- HfTiN2 (R-3m), (11-20) surface, 6.2 Å film: r2SCAN+SOC density of states within about 0.2 eV of the Fermi energy 0.538 states/eV per atom
- TaW2S4Se2 (Cm), neutral S vacancy (site 2 of 4), 27-atom cell: rVV10 density of states within about 0.4 eV of the Fermi energy 0.374 states/eV per atom
- V4Co4Si3Ge (P-43m): DFT (PBEsol) polycrystalline transverse sound velocity 4.126 km s⁻¹, θ_D^el 582.0 K
- rhombohedral TiIn2CaO6 (R3, rhombohedral), neutral vacancy on the calcium sublattice, periodic cell with 40 atoms: DD-PBE0 calculated largest energy gap near the Fermi level 2.828 eV, calculated energy gap between occupied and unoccupied states 1.028 eV, total spin moment m_s of the cell 2 μB, max. atomic spin moment m_s 0.387 μB
- orthorhombic AlGa2NiRu2Ti2Hf (Amm2, orthorhombic): DFT (r2SCAN) heat of formation -0.63 eV per atom
- Ga4Se3S (Pmn21), neutral Se-on-S antisite, 32-atom cell, from the pure elements: DFT (LDA) energy of formation 0.38 eV
- ZrNiSi (P63mc): SevenNet-l3i5 (machine-learned potential) (remark: doubtful: it relaxed to a cell whose proportions differ from the given one's by over 8%) Voigt–Reuss–Hill shear modulus 60.29 GPa, E_VRH 158.6 GPa, elastic stiffness constant C11 250.8 GPa, elastic stiffness constant C12 114.9 GPa, elastic stiffness constant C13 108.1 GPa, elastic stiffness constant C33 160.2 GPa
- orthorhombic ordered In0.4Ga0.6Sb (F222, orthorhombic), selenium substitutional on antimony (next to 4 In and 2 Sb), substituted fraction x = 1/15: r2SCAN+rVV10 substitution energy -0.76 eV
- CaOBr, chlorine substitutional on bromine in a sheet, substituted fraction x = 1/8: HISS calculated largest energy gap near the Fermi level 5.652 eV, calculated energy gap between occupied and unoccupied states 5.652 eV
- PtNi2Sn4 (R-3m): DFT (r2SCAN) cell length a 4.159 angstrom, cell parameter along the c axis 26.79 angstrom
- trigonal Al6Zn2Rh (P31m, trigonal), neutral vacancy on the aluminum sublattice (4-fold site), pure-element reservoirs, 27-atom supercell: OFR2 (remark: doubtful: it includes the strain energy of another functional's geometry) energy of formation 1.15 eV
- hexagonal Al3CuIn3Ge2 (P-62m, hexagonal): r2SCAN+SOC cell volume per atom 19.3 Å³ per atom
- Ti5NbC2N4 (P3m1): TM density of states within about 0.4 eV of the Fermi energy 0.341 states/eV per atom
- monoclinic Pt2Te3 (C2/m, monoclinic), bismuth substitutional on platinum (next to 6 Te), substituted fraction x = 1/12: hybrid DFT (HSE06) density of states within about 0.4 eV of the Fermi energy 0.297 states/eV per atom
- orthorhombic Co3Si (Pmmn, orthorhombic): WC (remark: doubtful: it includes the strain energy of another functional's geometry) heat of formation -0.31 eV per atom
- trigonal CdTlSbBr6(11-20) (P312, trigonal), t_film = 7.1 Å: DFT (r2SCAN) surface energy per unit area 0.09 J/m^2
- TiNb2SiGe5 (C2): optB86b-vdW (remark: doubtful: it includes the strain energy of another functional's geometry) E_mix (ref. TiNb2Ge6 and TiNb2Si6, both C222) 12.25 meV/atom
- CoTeMoO6, 2D sheet: HISS calculated largest energy gap near the Fermi level 4.375 eV, calculated energy gap between occupied and unoccupied states 4.375 eV, max. atomic spin moment m_s 2.728 μB
- tetragonal ordered CdSe0.75Te0.25 (P-4m2, tetragonal): hybrid DFT (HSE06) calculated largest energy gap near the Fermi level 1.313 eV, calculated energy gap between occupied and unoccupied states 1.313 eV
- monoclinic VZrNb2B3 (Cm, monoclinic): optB88-vdW density of states within about 0.4 eV of the Fermi energy 0.533 states/eV per atom, E_mix (ref. Nb2V2B3 and Nb2Zr2B3, both C2/m) 43.81 meV/atom
- monoclinic PdPtTi2Ge2 (Pm, monoclinic), neutral vacancy on the germanium sublattice (site 6 of 8), pure-element reservoirs, 48-atom supercell: DFT (r2SCAN) energy of formation 4.03 eV
- cubic IrVNbTi(110) (F-43m, cubic), t_film = 8.7 Å: HSE12s calculated bandgap 0.00 eV
- trigonal ordered Mg0.25Cd0.75Se (P3m1, trigonal), neutral vacancy on the cadmium sublattice (site 2 of 3), periodic cell with 32 atoms: hybrid DFT (HSE06) (remark: doubtful) total spin moment m_s of the cell 2 μB
- rhombohedral IrSc3O6 (R-3, rhombohedral), yttrium substitutional on scandium, substituted fraction x = 1/12: SOGGA (remark: doubtful: it includes the strain energy of another functional's geometry) substitution energy 0.04 eV
- rhombohedral Pd2Cr3V3 (R32, rhombohedral): SevenNet-0 (machine-learned potential) cell volume per atom 13.2 Å³ per atom
- HInO2 (P213): DFT (r2SCAN) cell length a 5.343 angstrom
- tetragonal Ta3Ge2 (P4/mbm, tetragonal): r2SCAN+SOC cell volume per atom 16.5 Å³ per atom
- trigonal Zn2AgAu2Sr(11-20) (P-3m1, trigonal), t_film = 8.9 Å: DFT (PBEsol) vacuum work function 3.86 eV
- orthorhombic TiRb2F5 (Immm, orthorhombic): optB88-vdW magnetic moment 0.12 μB per atom
- YSc7 (Fm-3m), neutral O interstitial, 32-atom cell: DFT (r2SCAN) density of states within about 0.4 eV of the Fermi energy 1.660 states/eV per atom
- orthorhombic GaInCu6Au8 (Cmmm, orthorhombic): WC density of states within about 0.4 eV of the Fermi energy 0.299 states/eV per atom
- orthorhombic Nb3B4(010) (Immm, orthorhombic), t_film = 4.9 Å: hybrid DFT (HSE06) vacuum work function 4.44 eV [experimental value: Nb3B4 (Immm): work function 3.88 eV (extrapolated to 0 K from linear high-temperature dependence)]